Q: What does r2SCAN+rVV10 give for the calcium bismuth sulfide Ca4Bi2S (I4/mmm, no. 139)?
A: The mean Bader effective charge QB of Ca is 1.42 e, the mean Bader effective charge QB of Bi is -2.04 e and the mean Bader effective charge QB of S is -1.60 e.

Task: estimate the r2SCAN+rVV10 result for C15H13ClN4O (P-1, no. 2).
Answer: ΔE(VB1–VB2) 0.00 eV

Task: estimate the HSE06 result for Ge1 In4 S4 (Pa-3, no. 205).
Answer: computed minimum direct band gap 2.02 eV and computed band-gap energy (incl. SOC) 1.98 eV

Task: estimate the r2SCAN result for PX-phase lead titanium oxide.
Answer: ΔE(VB1–VB2) 0.57 eV

Task: estimate the r2SCAN shifted to the HSE06 gap result for the magnesium manganese gallium nitride Mg2MnGaN4 (Pmn21, no. 31).
Answer: index of refraction for a-polarized light (589 nm) 2.93, refractive index n along [010] at λ = 589 nm 2.73 and index of refraction for c-polarized light (589 nm) 3.01

Task: estimate the r2SCAN+U result for the cesium barium chromium fluoride CsBa2Cr2F11 (I4/mmm, no. 139).
Answer: ∂Eg/∂p -3.1 meV/GPa, computed band-gap deformation potential dE_g/d ln V 0.13 eV, computed volume deformation potential of the minimum direct band gap -0.49 eV, logarithmic derivative of the magnetic moment with respect to volume 0.03 and B 40.9 GPa

Q: What does r2SCAN+U shifted to the HSE06 gap give for O24 P6 Sn1 W3 (P1, no. 1)?
A: The long-wavelength index of refraction is 1.87, the high-frequency relative permittivity is 3.48, the n(589 nm) is 1.75, the birefringence in the long-wavelength limit is 0.063, the Δn at 589 nm is 0.126 and the direct absorption onset at α = 1 μm⁻¹ is 1.27 eV.

Q: What does r2SCAN+U+rVV10 give for Cl2 H2 Mg1 Ni1 O2 (P3m1, no. 156)?
A: The Cl 3p PDOS per atom integrated over occupied states is 5.7 and the band center ε_3p − E_VBM of occupied Cl states is -2.17 eV.

Q: What does r2SCAN give for Ac1 K3 O6 Sb2 (P-3m1, no. 164)?
A: The K 3p PDOS per atom integrated over occupied states is 6.0, the band center ε_3p − E_VBM of occupied K states is -12.69 eV, the Ac 6d PDOS per atom integrated over occupied states is 1.2, the band center ε_6d − E_VBM of occupied Ac states is -2.30 eV, the Ac 5f PDOS per atom integrated over occupied states is 0.5 and the band center ε_5f − E_VBM of occupied Ac states is -1.69 eV.

Task: estimate the r2SCAN result for the Hf-Co-Cu compound Hf2Co2Cu (Immm, no. 71).
Answer: Vzz at the Hf nucleus -7.69 ×10²¹ V/m², ηQ(Hf) 0.58, magnitude of e²qQ/h at the Hf site 627 MHz, highest zero-field quadrupole resonance frequency of the Hf nuclei 130 MHz, Vzz at the Co nucleus -0.21 ×10²¹ V/m² and ηQ(Co) 0.78

Task: estimate the r2SCAN result for ScMnFeSi2 (I-4m2) (remark: metallic, and in good metals electrons carry most of the heat).
Answer: B/G ratio 1.91, speed of sound (longitudinal) 6.87 km/s, transverse elastic wave velocity vt 3.82 km/s, mean acoustic wave velocity 4.25 km/s, Debye temperature 521 K and minimal lattice thermal conductivity (k_min) 1.4 W/(m K)

Task: estimate the r2SCAN+rVV10 shifted to the HSE06 gap result for (H3O)2HfF6 (C2/c).
Answer: long-wavelength index of refraction 1.48, high-frequency relative permittivity 2.18, n(589 nm) 1.48, birefringence in the long-wavelength limit 0.054, Δn at 589 nm 0.054 and V-number 100